First-principles data

DFT-PBEsol predicts that Cd-doped wurtzite ZnO with Cd on 25% of cation sites ((0001) film, equibiaxial strain 0%, one SQS realization, cell contents Zn$_{36}$Cd$_{12}$O$_{48}$) (remark: not checked against measurements; the gap is narrow, which makes responses unsure) has a squared thickness-mode coupling factor k_t² of 8.3 %.